Formula  Symmetry  Functional  Result
Sr<sub>2</sub>La<sub>2</sub>CuTi<sub>3</sub>O<sub>12</sub>  P4/mmm, No. 123  r2SCAN+U  minimum titanium–oxygen bond distance d<sub>min</sub> 1.75 angstrom; minimum copper–oxygen bond distance d<sub>min</sub> 1.93 angstrom; minimum lanthanum–oxygen bond distance d<sub>min</sub> 2.54 angstrom; minimum strontium–oxygen bond distance d<sub>min</sub> 2.56 angstrom
La2GeSe  Pmmn  r2SCAN+rVV10  minimum lanthanum–germanium bond distance d<sub>min</sub> 3.01 angstrom; minimum lanthanum–selenium bond distance d<sub>min</sub> 3.08 angstrom
LiGaCr4Se8  F-43m  r2SCAN  minimum gallium–selenium bond distance d<sub>min</sub> 2.45 angstrom; minimum lithium–selenium bond distance d<sub>min</sub> 2.48 angstrom; minimum chromium–selenium bond distance d<sub>min</sub> 2.49 angstrom
LiBa<sub>4</sub>Np<sub>3</sub>O<sub>12</sub>  R-3, No. 148  r2SCAN+U  minimum neptunium–oxygen bond distance d<sub>min</sub> 2.01 angstrom; minimum lithium–oxygen bond distance d<sub>min</sub> 2.36 angstrom; minimum barium–oxygen bond distance d<sub>min</sub> 2.72 angstrom
Mg<sub>2</sub>Rh<sub>3</sub>As  R-3m, No. 166  r2SCAN  minimum rhodium–arsenic bond distance d<sub>min</sub> 2.43 angstrom; minimum magnesium–rhodium bond distance d<sub>min</sub> 2.80 angstrom
ZrRuRhZn  Pmmm, No. 47  r2SCAN  minimum rhodium–zinc bond distance d<sub>min</sub> 2.71 angstrom; minimum zirconium–ruthenium bond distance d<sub>min</sub> 2.71 angstrom
C12H20Cl8N2Ni3O2  P-1  r2SCAN+rVV10  minimum hydrogen–oxygen bond distance d<sub>min</sub> 0.97 angstrom; minimum nitrogen–hydrogen bond distance d<sub>min</sub> 1.03 angstrom; minimum hydrogen–carbon bond distance d<sub>min</sub> 1.08 angstrom; shortest C–C distance 1.38 angstrom; minimum nickel–oxygen bond distance d<sub>min</sub> 2.05 angstrom; minimum hydrogen–chlorine bond distance d<sub>min</sub> 2.18 angstrom
CsYCdS3  Cmcm  r2SCAN+rVV10  minimum cadmium–sulfur bond distance d<sub>min</sub> 2.47 angstrom; minimum yttrium–sulfur bond distance d<sub>min</sub> 2.78 angstrom; minimum cesium–sulfur bond distance d<sub>min</sub> 3.49 angstrom